{"formula": "Li3PO4", "sg": "Pnma", "case": "-3% biaxial strain in the (001) plane, other dimensions held", "xc": "DFT-PBEsol", "remark": "doubtful", "hole mass (harmonic mean over directions) [m_e]": 3.313}
{"formula": "ordered Pb2Hf0.5Zr0.5SnO6", "sg": "Amm2, No. 38", "xc": "DFT-PBE", "hole mass (harmonic mean over directions) [m_e]": 0.662}